Compound	Space group	Theory	Result	experiment
Cs₂NaInF₆	Fm3̄m, No. 225	DD-r²SCANH with spin-orbit coupling	calculated band gap 11.05 eV	-
Sc3Se3S	Cm	r²SCAN	volume 22.1 Å³/atom	-
2H-ZnS	-	Boltzmann equation in r²SCAN	share of the lattice thermal conductivity that is tunnelling between modes at 300 K by the Boltzmann equation in r2SCAN 0.20 %; ratio of the best direction's lattice thermal conductivity to the worst's at 300 K by the Boltzmann equation in r2SCAN 1.04; lattice thermal conductivity in its worst direction at 300 K by the Boltzmann equation in r2SCAN 36.53 W/(m K); mean width of the phonons, as a share of their frequency, in r2SCAN at 300 K 1.8 %; mean lattice thermal conductivity at 300 K by the Boltzmann equation in r2SCAN 36.98 W/(m K)	ZnS (cubic, F-43m): thermal conductivity 0.27 W/(cm K), or 27 W/(m K) (300 K)
Mg₅NbRh₆	Cmmm, No. 65	Meep, on r²SCAN	wire-grid extinction ratio at 193 nm 11.5 dB; wire-grid transmittance at 193 nm 25 %	-